Relaxed structures from a DFT study of an As vacancy near the interface of Al2O3 on cation-terminated In0.5Ga0.5As(001)

They can include metastable forms and reference structures, such as a clean host or a free molecule. Learned potentials proposed many of the starting structures, and made any amorphous part.

A periodic cell (Al58As47Ga28H2In28O98, charge +2, net moment 1 μB), relaxed in r2SCAN:
261
Lattice="11.849 0 0 0 11.7451 0 0.4268 0.5867 31.418" pbc="T T T"
In 0.479 0.124 0.039
In 6.55 5.637 0.004
Ga 9.12 3.148 0.095
O 7.899 10.613 0.128
Ga 2.67 3.328 0.223
In 11.457 6.626 0.269
In 6.159 0.085 0.445
Ga 9.003 9.299 0.84
Ga 2.937 9.194 0.855
As 4.402 4.771 1.511
As 7.669 1.838 1.662
As 10.278 4.738 1.662
As 7.558 7.491 1.734
As 1.701 1.687 1.817
As 1.569 7.505 1.841
As 10.571 10.814 1.88
As 4.447 10.665 2.004
In 0.082 3.252 3.097
In 5.951 3.311 3.064
Ga 9.05 0.405 3.213
Ga 3.139 6.124 3.173
Ga 8.907 6.109 3.231
In 6.033 8.997 3.258
In 0.113 9.166 3.312
Ga 3.037 0.392 3.384
As 1.718 4.681 4.617
As 7.665 10.579 4.613
As 4.487 1.85 4.716
As 10.337 1.89 4.709
As 7.547 4.672 4.699
As 4.368 7.642 4.727
As 10.323 7.619 4.665
As 1.708 10.613 4.804
In 6.078 0.301 6.101
Ga 3.071 3.286 6.133
In 0.121 6.167 6.083
Ga 8.996 9.128 6.106
In 11.919 0.39 6.166
Ga 8.955 3.277 6.175
In 6.002 6.187 6.159
Ga 3.064 9.14 6.201
As 7.62 1.78 7.639
As 1.683 1.882 7.639
As 4.406 4.729 7.65
As 10.361 4.743 7.62
As 1.683 7.644 7.614
As 7.636 7.671 7.608
As 4.45 10.628 7.619
As 10.331 10.609 7.602
Ga 3.084 0.406 9.012
In 11.912 9.108 9.028
Ga 8.99 0.321 9.08
In 6.025 3.264 9.086
Ga 3.02 6.186 9.067
Ga 9.004 6.199 9.067
In 6.05 9.151 9.053
In 11.941 3.337 9.162
As 1.637 10.683 10.434
As 4.471 7.586 10.528
As 4.407 1.826 10.569
As 10.361 1.779 10.574
As 7.635 4.749 10.551
As 10.354 7.673 10.579
As 7.612 10.609 10.56
As 1.659 4.877 10.686
Ga 3.327 9.416 11.554
In 6.063 0.388 12.007
Ga 3.007 3.283 11.999
Ga 9.008 3.284 11.996
Ga 8.95 9.111 11.99
In 11.944 0.318 12.068
In 6.107 6.21 12.097
In 11.901 6.34 12.238
As 4.417 10.542 13.359
As 7.672 1.841 13.495
As 1.667 1.853 13.485
As 4.458 4.675 13.474
As 10.326 10.513 13.457
As 10.37 4.681 13.587
As 7.717 7.622 13.584
Ga 3.038 0.274 14.74
Ga 9.014 0.3 14.909
In 6.039 9.149 14.864
In 5.979 3.152 15.034
In 11.696 8.888 14.998
In 11.923 3.201 15.104
Ga 9.009 6.054 15.111
Ga 3.377 5.81 15.293
As 1.566 10.609 16.104
As 4.497 1.415 16.331
As 7.466 10.783 16.305
As 4.553 7.614 16.412
As 10.383 1.579 16.514
As 7.637 4.52 16.545
As 1.743 4.644 16.568
As 10.378 7.386 16.731
Ga 2.88 9.06 17.4
Ga 8.771 9.132 17.503
Ga 3.088 2.815 17.678
In 6.472 6.429 17.84
In 0.421 0.425 18.024
Ga 8.891 2.808 18.042
O 1.526 8.012 18.147
In 6.102 0.383 18.328
In 0.562 6.184 18.403
O 7.399 8.173 18.389
O 1.62 2.062 18.599
O 7.87 1.482 18.934
O 4.355 3.32 18.938
H 9.659 3.724 19.025
O 2.805 10.056 19.052
O 8.754 10.186 19.109
O 3.349 6.005 19.501
O 4.34 0.705 19.584
Al 1.364 9.007 19.588
O 5.74 10.256 19.654
O 0.744 4.583 19.789
Al 4.571 4.828 19.794
O 6.059 5.831 19.795
Al 7.242 9.302 19.775
O 11.505 9.313 19.816
O 11.675 11.743 19.953
Al 1.164 2.909 20.093
Al 10.202 10.634 20.138
Al 4.045 10.792 20.141
O 11.822 6.926 20.47
Al 4.403 2.234 20.6
Al 8.032 1.462 20.768
O 11.466 2.48 20.815
O 6.295 2.195 20.892
O 2.292 8.319 20.922
Al 3.108 6.802 20.998
O 9.592 0.471 21.117
O 2.626 2.907 21.088
O 7.207 8.202 21.191
Al 0.479 5.479 21.281
Al 11.024 8.318 21.331
O 4.767 4.011 21.373
Al 6.214 6.707 21.375
O 9.6 9.506 21.384
O 8.585 3.084 21.503
Al 11.437 0.839 21.661
O 3.208 10.603 21.776
Al 6.732 3.675 21.92
O 7.36 11.906 21.92
Al 10.31 3.27 21.954
O 2.146 5.646 21.994
O 4.564 6.911 21.976
O 4.33 1.161 22.169
O 10.973 4.89 22.25
O 1.274 0.909 22.384
Al 3.09 4.062 22.445
O 6.943 5.425 22.36
O 9.923 7.371 22.46
Al 8.52 8.534 22.495
O 0.363 9.037 22.504
Al 2.18 9.231 22.459
Al 6.004 1.058 22.635
Al 8.996 11.483 22.823
Al 2.89 12.073 22.829
O 10.88 11.413 23.021
O 11.034 2.279 23.237
O 6.535 2.674 23.362
Al 10.291 6.022 23.507
O 1.623 3.732 23.601
O 2.905 8.082 23.621
O 4.185 4.729 23.699
O 8.58 9.946 23.661
Al 1.076 2.039 23.799
Al 3.829 6.54 23.815
O 7.631 7.673 23.824
Al 11.831 10.204 23.811
O 8.852 1.162 23.952
O 1.826 10.323 24.044
Al 7.268 5.982 24.057
O 8.957 5.164 24.239
O 2.823 1.272 24.357
O 11.78 6.348 24.435
O 6.194 12.185 24.386
Al 7.346 1.766 24.62
Al 1.207 5.095 24.731
O 5.325 6.798 24.713
Al 10.334 1.664 24.906
Al 8.2 8.924 25.095
Al 2.433 8.968 25.088
O 12.114 1.435 25.234
Al 5.061 4.604 25.244
O 2.658 5.93 25.245
O 11.047 9.539 25.232
O 6.816 4.757 25.252
O 6.382 9.527 25.385
O 9.498 7.545 25.543
Al 8.558 4.128 25.71
Al 11.432 7.757 25.704
O 10.263 3.347 25.771
Al 3.712 1.435 25.889
Al 5.426 8.141 25.885
Al 6.098 11.2 25.864
O 4.653 2.992 25.971
O 7.854 2.507 26.083
O 1.274 8.305 26.204
O 3.758 8.737 26.205
O 1.062 4.29 26.309
O 9.769 12.228 26.269
O 4.59 11.778 26.546
O 8.615 9.682 26.693
Al 10.308 10.491 26.698
Al 0.756 1.037 26.847
O 4.558 5.338 26.898
Al 2.645 5.092 27.024
O 2.413 1.475 27.127
Al 11.439 3.659 27.087
Al 9.399 6.638 27.054
O 11.164 6.558 27.051
O 6.596 7.454 27.076
O 12.115 11.161 27.061
O 6.965 12.036 27.207
O 8.753 5.023 27.256
Al 8.481 1.253 27.368
Al 2.622 8.085 27.593
Al 4.885 3.645 27.743
O 11.569 2.065 27.871
O 1.941 6.442 27.98
Al 7.648 8.82 28.034
Al 5.622 6.316 28.122
O 3.13 3.796 28.213
O 10.835 9.441 28.213
O 4.187 7.547 28.403
O 6.073 9.7 28.434
Al 5.43 12.086 28.357
O 4.938 2.076 28.479
O 6.297 4.597 28.476
Al 12.13 6.201 28.45
O 8.883 7.45 28.466
O 8.85 2.645 28.551
Al 12.222 10.41 28.623
Al 8.044 4.202 28.72
O 11.766 4.49 28.684
O 1.971 9.512 28.689
Al 3.103 1.94 28.757
O 9.249 12.027 28.812
O 3.725 11.891 29.148
Al 10.546 1.426 29.22
Al 5.207 8.557 29.427
Al 10.006 8.465 29.461
O 8.444 9.48 29.533
O 6.205 7.107 29.739
O 11.448 7.175 29.685
O 11.756 11.778 29.716
Al 3.033 10.462 29.758
Al 8.087 11.142 29.785
O 6.532 12.012 29.834
O 1.749 2.139 29.928
Al 0.653 3.539 30.016
O 8.347 4.746 30.435
O 10.909 2.682 30.577
O 4.193 9.374 30.587
H 4.165 3.292 30.691
O 1.494 4.663 31.066
O 10.485 8.825 31.18
O 2.149 10.782 31.247

A periodic cell (Al58As47Ga28H2In28O98, charge +2, net moment 1 μB), relaxed in r2SCAN:
261
Lattice="11.849 0 0 0 11.7451 0 0.4268 0.5867 31.418" pbc="T T T"
In 0.483 0.116 0.046
In 6.551 5.638 0.004
Ga 9.117 3.144 0.094
O 7.898 10.607 0.133
Ga 2.673 3.329 0.226
In 11.454 6.623 0.269
In 6.156 0.081 0.446
Ga 9.003 9.294 0.844
Ga 2.938 9.187 0.855
As 4.4 4.775 1.506
As 7.664 1.837 1.657
As 10.273 4.737 1.658
As 7.554 7.49 1.733
As 1.699 1.688 1.816
As 1.565 7.502 1.839
As 10.569 10.814 1.878
As 4.441 10.664 2.001
In 0.077 3.252 3.094
In 5.946 3.312 3.058
Ga 9.046 0.407 3.209
Ga 3.134 6.124 3.171
Ga 8.903 6.109 3.228
In 6.028 8.998 3.255
In 0.111 9.165 3.308
Ga 3.032 0.393 3.381
As 1.713 4.682 4.61
As 7.659 10.583 4.605
As 4.482 1.853 4.709
As 10.33 1.893 4.704
As 7.54 4.675 4.692
As 4.361 7.644 4.722
As 10.315 7.623 4.658
As 1.702 10.615 4.798
In 6.072 0.305 6.092
Ga 3.065 3.289 6.125
In 0.116 6.172 6.073
Ga 8.989 9.134 6.1
In 11.913 0.392 6.159
Ga 8.948 3.283 6.167
In 5.997 6.191 6.152
Ga 3.056 9.143 6.195
As 7.61 1.789 7.628
As 1.674 1.887 7.629
As 4.397 4.735 7.639
As 10.354 4.751 7.607
As 1.67 7.653 7.605
As 7.628 7.678 7.598
As 4.441 10.636 7.606
As 10.32 10.618 7.596
Ga 3.074 0.411 9
In 11.894 9.111 9.023
In 6.041 9.16 9.039
Ga 8.981 0.335 9.071
In 6.016 3.271 9.077
In 11.932 3.345 9.149
Ga 3.008 6.191 9.052
Ga 9.005 6.211 9.056
As 1.624 10.691 10.42
As 7.633 4.758 10.531
As 4.455 7.597 10.507
As 7.6 10.623 10.543
As 4.396 1.832 10.558
As 10.351 1.796 10.564
As 10.349 7.674 10.579
As 1.648 4.884 10.669
Ga 3.311 9.423 11.541
In 11.942 0.34 12.05
In 6.054 0.398 11.997
Ga 2.996 3.296 11.978
Ga 9.004 3.308 11.99
Ga 8.936 9.126 11.969
In 6.106 6.23 12.06
In 11.929 6.37 12.246
As 4.394 10.558 13.345
As 4.479 4.677 13.436
As 10.306 10.548 13.429
As 1.649 1.883 13.479
As 7.66 1.861 13.483
As 10.346 4.73 13.577
As 7.69 7.649 13.552
Ga 3.019 0.295 14.724
In 6.029 9.177 14.844
Ga 8.99 0.317 14.895
In 5.978 3.165 15.035
In 11.848 3.202 15.079
Ga 9.018 6.147 15.111
In 11.575 8.953 15.061
Ga 3.417 5.822 15.244
As 1.538 10.636 16.087
As 4.514 1.389 16.316
As 7.462 10.787 16.302
As 4.541 7.638 16.398
As 10.362 1.578 16.525
As 7.652 4.537 16.521
As 1.814 4.569 16.481
As 10.39 7.381 16.771
Ga 2.876 9.119 17.383
Ga 8.772 9.117 17.476
Ga 3.101 2.756 17.669
In 6.472 6.429 17.808
In 0.415 0.422 18.024
Ga 8.876 2.821 18.046
O 1.549 8.025 18.13
In 6.114 0.365 18.319
O 7.378 8.176 18.363
In 1.223 6.036 18.528
O 1.626 2.046 18.619
O 7.866 1.479 18.934
O 4.317 3.347 18.942
H 9.632 3.722 19.047
O 2.781 10.088 19.047
O 8.745 10.172 19.101
O 3.241 6.006 19.548
O 4.354 0.717 19.585
Al 1.353 8.993 19.591
O 5.728 10.249 19.647
Al 4.533 4.841 19.808
O 5.973 5.888 19.77
Al 7.232 9.294 19.754
O 11.495 9.295 19.799
O 0.768 4.529 19.876
O 11.673 11.723 19.954
Al 1.176 2.851 20.139
Al 10.196 10.61 20.126
Al 4.037 10.802 20.135
O 11.98 6.951 20.529
Al 4.416 2.241 20.607
Al 8.032 1.458 20.764
O 11.459 2.451 20.831
O 6.301 2.22 20.888
O 2.35 8.369 20.919
O 9.587 0.456 21.117
O 2.64 2.877 21.122
Al 3.089 6.829 21.086
O 7.215 8.199 21.176
Al 0.484 5.472 21.333
Al 11.057 8.303 21.326
O 4.751 4.029 21.376
Al 6.216 6.712 21.368
O 9.62 9.495 21.386
O 8.591 3.074 21.514
Al 11.429 0.809 21.658
O 3.219 10.631 21.783
Al 6.76 3.669 21.929
O 7.354 11.911 21.918
Al 10.313 3.256 21.968
O 4.574 6.898 21.987
O 2.163 5.638 22.051
O 4.345 1.178 22.177
O 10.962 4.88 22.262
O 6.95 5.425 22.343
O 1.267 0.902 22.388
O 9.939 7.359 22.445
Al 3.1 4.043 22.473
Al 8.534 8.527 22.48
O 0.38 9.059 22.494
Al 2.194 9.261 22.468
Al 6.01 1.056 22.649
Al 8.994 11.478 22.821
Al 2.899 12.101 22.823
O 10.877 11.412 23.032
O 11.033 2.282 23.26
O 6.542 2.672 23.37
Al 10.283 6.021 23.515
O 1.619 3.722 23.613
O 2.908 8.076 23.613
O 4.194 4.712 23.723
O 8.579 9.939 23.652
Al 1.06 2.032 23.806
Al 3.825 6.524 23.847
O 7.642 7.665 23.809
Al 11.836 10.204 23.815
O 8.851 1.153 23.956
Al 7.258 5.98 24.054
O 1.829 10.317 24.059
O 8.95 5.158 24.239
O 2.823 1.274 24.359
O 11.779 6.342 24.436
O 6.196 12.181 24.393
Al 7.35 1.759 24.63
Al 1.203 5.089 24.738
O 5.335 6.803 24.707
Al 10.332 1.656 24.916
Al 8.202 8.917 25.085
Al 2.433 8.956 25.088
O 12.112 1.42 25.244
O 11.047 9.532 25.23
Al 5.072 4.567 25.257
O 6.818 4.751 25.25
O 2.652 5.929 25.251
O 6.385 9.521 25.38
O 9.501 7.535 25.536
Al 8.559 4.125 25.713
Al 11.432 7.751 25.705
O 10.263 3.343 25.779
Al 3.711 1.419 25.895
Al 5.429 8.139 25.886
Al 6.101 11.192 25.87
O 4.664 2.967 25.984
O 7.857 2.504 26.088
O 1.273 8.295 26.205
O 3.758 8.724 26.203
O 1.064 4.282 26.315
O 9.765 12.221 26.276
O 4.59 11.762 26.549
O 8.614 9.673 26.686
Al 10.307 10.484 26.699
Al 0.756 1.026 26.855
O 4.558 5.322 26.894
Al 2.645 5.082 27.031
O 2.413 1.464 27.132
Al 11.44 3.651 27.094
Al 9.398 6.633 27.052
O 11.163 6.551 27.052
O 6.597 7.446 27.073
O 12.114 11.15 27.063
O 6.966 12.031 27.211
O 8.748 5.021 27.257
Al 8.48 1.251 27.379
Al 2.621 8.075 27.594
Al 4.885 3.632 27.755
O 11.568 2.055 27.876
O 1.939 6.433 27.983
Al 7.646 8.815 28.031
Al 5.623 6.308 28.12
O 3.13 3.786 28.217
O 10.831 9.434 28.213
O 4.187 7.535 28.401
O 6.065 9.693 28.423
Al 5.429 12.072 28.362
O 4.937 2.063 28.491
O 6.294 4.591 28.479
Al 12.128 6.194 28.453
O 8.882 7.447 28.463
O 8.841 2.643 28.555
Al 12.22 10.399 28.626
Al 8.042 4.199 28.723
O 11.765 4.483 28.688
O 1.969 9.5 28.689
Al 3.102 1.929 28.764
O 9.25 12.025 28.821
O 3.721 11.879 29.149
Al 10.556 1.411 29.23
Al 5.205 8.549 29.422
Al 10.002 8.46 29.462
O 8.438 9.477 29.529
O 6.207 7.103 29.734
O 11.445 7.172 29.683
O 11.76 11.766 29.718
Al 3.03 10.45 29.759
Al 8.089 11.138 29.792
O 6.529 11.998 29.837
O 1.745 2.13 29.93
Al 0.654 3.532 30.021
O 8.348 4.747 30.434
O 10.909 2.675 30.579
O 4.192 9.364 30.584
H 4.163 3.288 30.692
O 1.497 4.66 31.065
O 10.482 8.822 31.179
O 2.147 10.771 31.247

A periodic cell (Al58As47Ga28H2In28O98, charge +3), relaxed in r2SCAN:
261
Lattice="11.849 0 0 0 11.7451 0 0.4268 0.5867 31.418" pbc="T T T"
In 0.482 0.108 0.034
Ga 9.122 3.136 0.087
O 7.901 10.602 0.129
Ga 2.671 3.317 0.208
In 11.461 6.612 0.259
In 6.158 0.075 0.436
Ga 2.941 9.178 0.847
Ga 9.008 9.288 0.832
As 4.404 4.761 1.489
As 7.669 1.826 1.645
As 10.28 4.728 1.648
As 7.561 7.479 1.717
As 1.705 1.675 1.803
As 1.572 7.485 1.821
As 10.573 10.804 1.87
As 4.448 10.654 1.991
In 5.949 3.296 3.032
In 0.082 3.239 3.069
Ga 3.141 6.111 3.145
Ga 9.048 0.396 3.189
Ga 8.906 6.094 3.207
In 6.036 8.985 3.231
In 0.116 9.146 3.28
Ga 3.039 0.382 3.362
As 1.719 4.668 4.588
As 10.318 7.61 4.638
As 7.664 10.57 4.588
As 4.491 1.839 4.69
As 10.334 1.881 4.683
As 7.546 4.654 4.668
As 4.364 7.633 4.696
As 1.71 10.592 4.768
In 0.115 6.151 6.035
In 6.079 0.291 6.069
In 11.909 0.358 6.109
Ga 3.072 3.276 6.091
Ga 8.949 3.265 6.141
In 5.997 6.171 6.104
Ga 8.994 9.122 6.071
Ga 3.073 9.137 6.163
As 1.689 1.838 7.572
As 7.616 1.771 7.614
As 4.413 4.716 7.609
As 10.354 4.738 7.582
As 1.675 7.643 7.56
As 7.611 7.667 7.554
As 4.452 10.622 7.594
As 10.321 10.605 7.579
Ga 3.084 0.397 8.976
Ga 3.041 6.21 8.979
Ga 8.968 6.2 8.991
In 6.054 9.149 9.021
In 11.93 9.117 8.976
Ga 8.984 0.319 9.054
In 6.023 3.255 9.053
In 11.932 3.266 9.056
As 1.631 10.688 10.412
As 4.413 1.809 10.543
As 1.725 4.781 10.549
As 7.633 4.75 10.512
As 4.456 7.592 10.492
As 10.308 7.704 10.502
As 7.617 10.601 10.542
As 10.348 1.786 10.553
Ga 3.332 9.432 11.518
In 11.645 5.933 11.795
In 11.95 0.343 12.033
In 6.056 0.37 11.987
Ga 3.027 3.255 11.984
Ga 8.972 3.277 11.978
In 6.101 6.216 12.036
Ga 8.925 9.108 11.997
As 4.476 4.684 13.435
As 4.383 10.552 13.351
As 10.296 10.574 13.429
As 1.642 1.888 13.473
As 7.628 1.863 13.479
As 7.657 7.653 13.547
As 10.304 4.695 13.614
Ga 3.045 0.339 14.712
Ga 8.967 0.35 14.891
In 6.026 9.197 14.865
In 5.989 3.194 15.048
In 11.873 3.196 15.103
Ga 8.996 6.212 15.104
Ga 3.461 5.8 15.287
In 11.401 9.283 15.38
As 1.598 10.721 16.161
As 4.523 1.418 16.326
As 7.449 10.822 16.313
As 4.549 7.647 16.416
As 10.359 1.584 16.533
As 1.81 4.598 16.499
As 7.674 4.571 16.525
As 10.361 7.414 16.807
Ga 2.886 9.117 17.421
Ga 8.73 9.151 17.514
Ga 3.101 2.774 17.688
In 6.482 6.444 17.837
In 0.413 0.461 18.075
Ga 8.885 2.832 18.063
O 1.533 8.043 18.135
In 6.106 0.393 18.356
O 7.347 8.212 18.389
O 1.622 2.083 18.634
In 1.244 6.053 18.57
O 7.872 1.495 18.941
O 4.321 3.369 18.946
H 9.645 3.747 19.047
O 2.782 10.09 19.069
O 8.728 10.204 19.123
O 4.33 0.739 19.583
O 3.248 6.025 19.562
Al 1.34 9.003 19.61
O 5.722 10.286 19.667
Al 4.536 4.854 19.826
O 5.978 5.898 19.785
Al 7.22 9.325 19.792
O 11.48 9.309 19.796
O 0.765 4.547 19.896
O 11.677 11.735 19.985
Al 10.191 10.632 20.149
Al 1.172 2.87 20.165
Al 4.028 10.824 20.155
O 11.979 6.966 20.53
Al 4.413 2.253 20.625
Al 8.03 1.467 20.78
O 11.449 2.467 20.832
O 6.297 2.224 20.887
O 2.344 8.374 20.928
O 9.584 0.468 21.13
O 2.643 2.89 21.133
Al 3.09 6.842 21.108
O 7.206 8.213 21.194
Al 11.047 8.315 21.332
O 4.753 4.035 21.387
Al 0.476 5.491 21.354
Al 6.217 6.722 21.39
O 9.61 9.503 21.391
O 8.585 3.084 21.518
Al 11.42 0.837 21.694
O 3.212 10.636 21.793
Al 6.755 3.674 21.939
O 7.349 11.911 21.919
Al 10.306 3.272 21.978
O 4.575 6.903 22
O 2.159 5.648 22.06
O 4.342 1.172 22.178
O 10.954 4.894 22.275
O 1.268 0.915 22.396
O 6.947 5.428 22.354
O 9.937 7.367 22.449
Al 3.094 4.054 22.488
Al 8.532 8.533 22.494
O 0.374 9.073 22.492
Al 2.188 9.267 22.479
Al 6.005 1.05 22.662
Al 8.986 11.483 22.836
Al 2.894 12.102 22.836
O 10.868 11.417 23.047
O 11.03 2.273 23.251
O 6.534 2.67 23.374
Al 10.274 6.037 23.535
O 1.613 3.731 23.618
O 2.904 8.079 23.619
O 4.191 4.716 23.733
O 8.575 9.944 23.662
Al 1.069 2.039 23.821
O 7.642 7.666 23.814
Al 11.832 10.209 23.825
Al 3.824 6.529 23.868
O 8.842 1.163 23.959
Al 7.249 5.983 24.068
O 1.827 10.324 24.064
O 8.945 5.159 24.244
O 2.824 1.283 24.366
O 11.782 6.351 24.437
O 6.192 12.179 24.398
Al 7.34 1.762 24.641
Al 1.2 5.097 24.748
O 5.342 6.805 24.713
Al 10.329 1.652 24.918
Al 8.2 8.916 25.094
Al 2.433 8.963 25.096
O 12.11 1.421 25.246
O 11.046 9.53 25.235
Al 5.073 4.555 25.263
O 6.816 4.743 25.255
O 2.651 5.934 25.26
O 6.387 9.518 25.384
O 9.504 7.528 25.532
Al 8.56 4.121 25.714
Al 11.436 7.755 25.712
O 10.263 3.339 25.774
Al 3.712 1.414 25.904
Al 5.43 8.139 25.896
Al 6.099 11.186 25.873
O 4.669 2.957 25.988
O 7.855 2.503 26.099
O 1.275 8.297 26.21
O 3.76 8.725 26.206
O 1.065 4.28 26.319
O 9.763 12.216 26.272
O 4.586 11.754 26.552
O 8.617 9.666 26.693
Al 10.306 10.481 26.705
Al 0.754 1.023 26.859
O 4.56 5.313 26.895
Al 2.647 5.078 27.038
O 11.166 6.547 27.049
O 2.412 1.46 27.136
Al 11.438 3.647 27.092
Al 9.401 6.627 27.051
O 6.604 7.439 27.073
O 12.112 11.147 27.063
O 6.963 12.028 27.209
O 8.755 5.013 27.259
Al 8.479 1.242 27.378
Al 2.622 8.071 27.596
Al 4.888 3.625 27.76
O 11.567 2.053 27.877
O 1.941 6.429 27.988
Al 7.65 8.804 28.035
Al 5.628 6.3 28.117
O 3.133 3.781 28.221
O 10.834 9.427 28.213
O 4.192 7.529 28.395
O 6.07 9.686 28.423
Al 5.428 12.066 28.362
O 4.938 2.056 28.494
O 6.3 4.582 28.479
Al 12.129 6.187 28.45
O 8.886 7.437 28.463
O 8.855 2.631 28.562
Al 12.22 10.394 28.625
Al 8.048 4.189 28.721
O 11.761 4.478 28.687
O 1.969 9.495 28.688
Al 3.104 1.922 28.766
O 9.249 12.01 28.813
Al 10.543 1.413 29.224
O 3.722 11.874 29.152
Al 5.208 8.542 29.419
Al 10.007 8.45 29.46
O 8.441 9.463 29.536
O 6.21 7.096 29.73
O 11.444 7.162 29.68
O 11.755 11.764 29.715
Al 3.031 10.444 29.757
Al 8.089 11.126 29.786
O 6.532 11.989 29.833
O 1.747 2.126 29.932
Al 0.651 3.526 30.016
O 8.351 4.739 30.433
O 10.91 2.668 30.58
O 4.194 9.357 30.58
H 4.169 3.277 30.684
O 1.494 4.653 31.063
O 10.492 8.815 31.177
O 2.147 10.763 31.246
In 6.983 6.215 31.41
